When Sc7As2Te2 in Imm2 is calculated with DFT-r2SCAN, the Sc 3d PDOS per atom integrated over occupied states is 2.0, the scandium 3d band centre (filled states only, Fermi level at zero) is -1.70 eV, the As 4s PDOS per atom integrated over occupied states is 1.6, the arsenic 4s band centre (filled states only, Fermi level at zero) is -11.73 eV, the As 4p PDOS per atom integrated over occupied states is 4.0 and the arsenic 4p band centre (filled states only, Fermi level at zero) is -3.74 eV.

We ran r²SCAN+rVV10 on C12H12IN3O in P-1 and found that its N 2p PDOS per atom integrated over occupied states is 3.5, its N 2p-band center vs. VBM (occupied states) is -5.43 eV, its I 5p PDOS per atom integrated over occupied states is 4.9 and its I 5p-band center vs. VBM (occupied states) is -2.18 eV.

When RhInBi in F-43m is calculated with DFT-r2SCAN, the Rh 4d PDOS per atom integrated over occupied states is 8.5, the rhodium 4d band centre (filled states only, Fermi level at zero) is -2.23 eV, the In 5s PDOS per atom integrated over occupied states is 1.2, the indium 5s band centre (filled states only, Fermi level at zero) is -5.73 eV, the In 5p PDOS per atom integrated over occupied states is 1.8 and the Bi 6s PDOS per atom integrated over occupied states is 1.7.

We ran DFT-r2SCAN on GdUIr2 in P21/m and found that its Gd 5d PDOS per atom integrated over occupied states is 2.0, its gadolinium 5d band centre (filled states only, Fermi level at zero) is -2.54 eV, its Gd 4f PDOS per atom integrated over occupied states is 7.1, its gadolinium 4f band centre (filled states only, Fermi level at zero) is -5.02 eV, its U 6d PDOS per atom integrated over occupied states is 2.9 and its uranium 6d band centre (filled states only, Fermi level at zero) is -3.25 eV.

When Ag2Au2Zn3 in C2/m is calculated with DFT-r2SCAN, the Ag 4d PDOS per atom integrated over occupied states is 9.9, the silver 4d band centre (filled states only, Fermi level at zero) is -5.06 eV, the Au 5d PDOS per atom integrated over occupied states is 9.8, the gold 5d band centre (filled states only, Fermi level at zero) is -5.02 eV, the Zn 3d PDOS per atom integrated over occupied states is 10 and the zinc 3d band centre (filled states only, Fermi level at zero) is -7.85 eV.

We ran r²SCAN+rVV10 on IrTe7Cl7 in P-1 and found that its Ir 5d PDOS per atom integrated over occupied states is 8.1, its Ir 5d-band center vs. VBM (occupied states) is -2.53 eV, its Te 5s PDOS per atom integrated over occupied states is 1.9, its Te 5s-band center vs. VBM (occupied states) is -10.98 eV, its Te 5p PDOS per atom integrated over occupied states is 3.6 and its Te 5p-band center vs. VBM (occupied states) is -3.29 eV.

When HfNiIrIn in F-43m is calculated with DFT-r2SCAN, the In 5s PDOS per atom integrated over occupied states is 1.1, the indium 5s band centre (filled states only, Fermi level at zero) is -7.23 eV, the In 5p PDOS per atom integrated over occupied states is 2.5 and the indium 5p band centre (filled states only, Fermi level at zero) is -3.93 eV.

When Tl2AlPu3O12 in C2/m is calculated with r²SCAN+U, the Tl 6s PDOS per atom integrated over occupied states is 1.8, the Tl 6s-band center vs. VBM (occupied states) is -2.55 eV, the Tl 6p PDOS per atom integrated over occupied states is 0.4, the Tl 6p-band center vs. VBM (occupied states) is -2.93 eV, the Al 3p PDOS per atom integrated over occupied states is 0.6 and the Al 3p-band center vs. VBM (occupied states) is -4.04 eV.

When Ca2ScNbO6 in C2/m is calculated with DFT-r2SCAN, the Sc 3d PDOS per atom integrated over occupied states is 1.2, the Sc 3d-band center vs. VBM (occupied states) is -2.37 eV, the Nb 4d PDOS per atom integrated over occupied states is 2.5, the Nb 4d-band center vs. VBM (occupied states) is -3.40 eV, the O 2p PDOS per atom integrated over occupied states is 5.1 and the O 2p-band center vs. VBM (occupied states) is -1.75 eV.

When Nb2Rh3Pt in Cmmm is calculated with DFT-r2SCAN, the Nb 4d PDOS per atom integrated over occupied states is 4.0, the niobium 4d band centre (filled states only, Fermi level at zero) is -3.27 eV, the Rh 4d PDOS per atom integrated over occupied states is 8.2, the rhodium 4d band centre (filled states only, Fermi level at zero) is -3.21 eV, the Pt 5d PDOS per atom integrated over occupied states is 8.8 and the platinum 5d band centre (filled states only, Fermi level at zero) is -4.40 eV.

We ran DFT-r2SCAN on CsNbO3 in P-1 and found that its Cs 5p PDOS per atom integrated over occupied states is 5.9, its Cs 5p-band center vs. VBM (occupied states) is -6.61 eV, its Nb 4d PDOS per atom integrated over occupied states is 2.6, its Nb 4d-band center vs. VBM (occupied states) is -3.03 eV, its O 2p PDOS per atom integrated over occupied states is 4.9 and its O 2p-band center vs. VBM (occupied states) is -1.75 eV.

We ran DFT-r2SCAN on PtAg4Au in P4/mmm and found that its Pt 5d PDOS per atom integrated over occupied states is 9.2, its platinum 5d band centre (filled states only, Fermi level at zero) is -2.42 eV, its Ag 4d PDOS per atom integrated over occupied states is 9.9, its silver 4d band centre (filled states only, Fermi level at zero) is -4.61 eV, its Au 5d PDOS per atom integrated over occupied states is 9.8 and its gold 5d band centre (filled states only, Fermi level at zero) is -4.38 eV.

We ran DFT-r2SCAN on Y8GeP3S4 in R-3m and found that its Y 4d PDOS per atom integrated over occupied states is 2.0, its Ge 4s PDOS per atom integrated over occupied states is 1.3, its germanium 4s band centre (filled states only, Fermi level at zero) is -8.55 eV, its Ge 4p PDOS per atom integrated over occupied states is 3.2, its germanium 4p band centre (filled states only, Fermi level at zero) is -1.96 eV and its P 3p PDOS per atom integrated over occupied states is 4.0.

When AsTe2 in C2/m is calculated with r²SCAN+rVV10, the As 4s PDOS per atom integrated over occupied states is 1.9, the arsenic 4s band centre (filled states only, Fermi level at zero) is -10.73 eV, the As 4p PDOS per atom integrated over occupied states is 3.1, the arsenic 4p band centre (filled states only, Fermi level at zero) is -3.99 eV, the Te 5s PDOS per atom integrated over occupied states is 1.9 and the tellurium 5s band centre (filled states only, Fermi level at zero) is -11.18 eV.

We ran DFT-r2SCAN on MoCo4Ni15 in P4/mmm and found that its Mo 4d PDOS per atom integrated over occupied states is 5.4, its molybdenum 4d band centre (filled states only, Fermi level at zero) is -3.74 eV, its Co 3d PDOS per atom integrated over occupied states is 7.7, its cobalt 3d band centre (filled states only, Fermi level at zero) is -3.17 eV, its Ni 3d PDOS per atom integrated over occupied states is 8.8 and its nickel 3d band centre (filled states only, Fermi level at zero) is -2.44 eV.

When RhBi4 in P4/nbm is calculated with r²SCAN+rVV10, the Rh 4d PDOS per atom integrated over occupied states is 8.4, the rhodium 4d band centre (filled states only, Fermi level at zero) is -2.54 eV, the Bi 6s PDOS per atom integrated over occupied states is 1.9, the bismuth 6s band centre (filled states only, Fermi level at zero) is -11.02 eV, the Bi 6p PDOS per atom integrated over occupied states is 3.0 and the bismuth 6p band centre (filled states only, Fermi level at zero) is -3.17 eV.

We ran DFT-r2SCAN on MoPd6Al in P4/mmm and found that its Mo 4d PDOS per atom integrated over occupied states is 5.0, its molybdenum 4d band centre (filled states only, Fermi level at zero) is -3.00 eV, its Pd 4d PDOS per atom integrated over occupied states is 9.3, its palladium 4d band centre (filled states only, Fermi level at zero) is -3.36 eV, its Al 3p PDOS per atom integrated over occupied states is 1.9 and its aluminum 3p band centre (filled states only, Fermi level at zero) is -4.20 eV.

We ran DFT-r2SCAN on TiPd in P4/mmm and found that its Ti 3d PDOS per atom integrated over occupied states is 2.8, its titanium 3d band centre (filled states only, Fermi level at zero) is -1.80 eV, its Pd 4d PDOS per atom integrated over occupied states is 9.2 and its palladium 4d band centre (filled states only, Fermi level at zero) is -3.85 eV.

We ran DFT-r2SCAN on Zr4CrZn3 in P4/mmm and found that its Zr 4d PDOS per atom integrated over occupied states is 3.4, its zirconium 4d band centre (filled states only, Fermi level at zero) is -1.79 eV, its Cr 3d PDOS per atom integrated over occupied states is 5.0, its chromium 3d band centre (filled states only, Fermi level at zero) is -1.95 eV, its Zn 3d PDOS per atom integrated over occupied states is 9.9 and its zinc 3d band centre (filled states only, Fermi level at zero) is -7.30 eV.

When C17H16AgClN2 in P-1 is calculated with r²SCAN+rVV10, the Ag 4d PDOS per atom integrated over occupied states is 9.8, the Ag 4d-band center vs. VBM (occupied states) is -2.26 eV, the C 2p PDOS per atom integrated over occupied states is 2.9, the C 2p-band center vs. VBM (occupied states) is -4.76 eV, the N 2p PDOS per atom integrated over occupied states is 3.0 and the N 2p-band center vs. VBM (occupied states) is -5.93 eV.

We ran DFT-r2SCAN on ScFeGe in Pnma and found that its Sc 3d PDOS per atom integrated over occupied states is 1.9, its scandium 3d band centre (filled states only, Fermi level at zero) is -1.91 eV, its Fe 3d PDOS per atom integrated over occupied states is 6.7, its iron 3d band centre (filled states only, Fermi level at zero) is -2.62 eV, its Ge 4s PDOS per atom integrated over occupied states is 1.4 and its germanium 4s band centre (filled states only, Fermi level at zero) is -9.10 eV.

We ran DFT-r2SCAN on ZnIn7 in Fm-3m and found that its Zn 3d PDOS per atom integrated over occupied states is 10, its zinc 3d band centre (filled states only, Fermi level at zero) is -7.34 eV, its In 5s PDOS per atom integrated over occupied states is 1.3, its indium 5s band centre (filled states only, Fermi level at zero) is -4.61 eV, its In 5p PDOS per atom integrated over occupied states is 1.8 and its indium 5p band centre (filled states only, Fermi level at zero) is -3.71 eV.

When V5RuGa2 in P-4m2 is calculated with DFT-r2SCAN, the Ga 4p PDOS per atom integrated over occupied states is 2.6 and the gallium 4p band centre (filled states only, Fermi level at zero) is -3.00 eV.

When Mg14ZnSn in P-6m2 is calculated with DFT-r2SCAN, the Zn 3d PDOS per atom integrated over occupied states is 10, the zinc 3d band centre (filled states only, Fermi level at zero) is -7.36 eV, the Sn 5s PDOS per atom integrated over occupied states is 1.9, the tin 5s band centre (filled states only, Fermi level at zero) is -7.53 eV, the Sn 5p PDOS per atom integrated over occupied states is 4.1 and the tin 5p band centre (filled states only, Fermi level at zero) is -3.01 eV.

We ran DFT-r2SCAN on La4O4BrCl3 in P4mm and found that its La 5d PDOS per atom integrated over occupied states is 1.2, its La 5d-band center vs. VBM (occupied states) is -1.87 eV, its La 4f PDOS per atom integrated over occupied states is 0.2, its La 4f-band center vs. VBM (occupied states) is -0.96 eV, its O 2p PDOS per atom integrated over occupied states is 4.7 and its O 2p-band center vs. VBM (occupied states) is -1.15 eV.

We ran r²SCAN+rVV10 on CsKHg2Sb2 in P-3m1 and found that its Cs 5p PDOS per atom integrated over occupied states is 6.0, its cesium 5p band centre (filled states only, Fermi level at zero) is -9.45 eV, its K 3p PDOS per atom integrated over occupied states is 6.0, its potassium 3p band centre (filled states only, Fermi level at zero) is -14.63 eV, its Hg 5d PDOS per atom integrated over occupied states is 9.9 and its mercury 5d band centre (filled states only, Fermi level at zero) is -7.53 eV.

We ran r²SCAN+rVV10 on Hg2SnS2Br2 in P21/c and found that its Hg 5d PDOS per atom integrated over occupied states is 9.9, its Hg 5d-band center vs. VBM (occupied states) is -6.67 eV, its Sn 5s PDOS per atom integrated over occupied states is 1.9, its Sn 5s-band center vs. VBM (occupied states) is -5.00 eV, its Sn 5p PDOS per atom integrated over occupied states is 1.5 and its S 3p PDOS per atom integrated over occupied states is 4.8.

When LiReBr6 in C2/m is calculated with r²SCAN+rVV10, the Re 5d PDOS per atom integrated over occupied states is 5.1, the rhenium 5d band centre (filled states only, Fermi level at zero) is -3.43 eV, the Br 4p PDOS per atom integrated over occupied states is 5.3 and the bromine 4p band centre (filled states only, Fermi level at zero) is -2.36 eV.

We ran DFT-r2SCAN on Zr3Ti2Al3 in P63/mcm and found that its Zr 4d PDOS per atom integrated over occupied states is 3.1, its zirconium 4d band centre (filled states only, Fermi level at zero) is -1.19 eV, its Ti 3d PDOS per atom integrated over occupied states is 2.8, its titanium 3d band centre (filled states only, Fermi level at zero) is -1.05 eV, its Al 3p PDOS per atom integrated over occupied states is 2.5 and its aluminum 3p band centre (filled states only, Fermi level at zero) is -1.81 eV.

We ran r²SCAN+rVV10 on Rb2PaUS6 in Fm-3m and found that its U 5f PDOS per atom integrated over occupied states is 2.9, its U 5f-band center vs. VBM (occupied states) is -1.06 eV, its S 3p PDOS per atom integrated over occupied states is 4.5 and its S 3p-band center vs. VBM (occupied states) is -2.01 eV.

When BaCaMgAsP in Cmc21 is calculated with r²SCAN+rVV10, the P 3p PDOS per atom integrated over occupied states is 5.0 and the P 3p-band center vs. VBM (occupied states) is -1.62 eV.

We ran r²SCAN+rVV10 on BaZn2SnCl8 in P-3 and found that its Ba 5p PDOS per atom integrated over occupied states is 6.0, its Ba 5p-band center vs. VBM (occupied states) is -12.78 eV, its Zn 3d PDOS per atom integrated over occupied states is 10, its Zn 3d-band center vs. VBM (occupied states) is -6.10 eV, its Sn 5s PDOS per atom integrated over occupied states is 2.0 and its Sn 5s-band center vs. VBM (occupied states) is -4.48 eV.